Simulation summary

We ran LAK ΔSCF on r2SCAN geometries on a Si atom (bonded to 3 O at 1.66 to 1.74 Å and 1 Ti at 2.78 Å; 1.2 Å from the defect's centre; 2.6 Å into the amorphous SiO2 from the electrode's outer plane) at an O vacancy (1.9 Å into the amorphous SiO2 from the electrode's outer plane) in a stack of TiN(001)/a-SiO2/TiN(001) stack with 1.7 extra O atoms per nm² (remark: atoms' shifts narrowly missed their lab check; one small model of the interface; the oxide's binding energies are probably too high) and found that its core-level Si 2p binding energy (from the Fermi level, calibrated to one measured line) is 101.71 eV.
When a Si atom (bonded to 3 O at 1.65 to 1.71 Å and 1 C at 1.84 Å; bonded to the added C; 3.0 Å into the amorphous SiO2 from the electrode's outer plane) at C on O's site (1.4 Å outside the electrode's outer plane) in a stack of Mo(110)/amorphous SiO2/Mo(110) with an excess of 1.8 O atoms nm⁻² is calculated with PBEsol ΔSCF on r2SCAN geometries (remark: atoms' shifts narrowly missed their lab check; one small model of the interface; the stack has a lower, rebuilt form; the oxide's binding energies are probably too high), the core-level Si 2p binding energy (from the Fermi level, calibrated to one measured line) is 101.86 eV.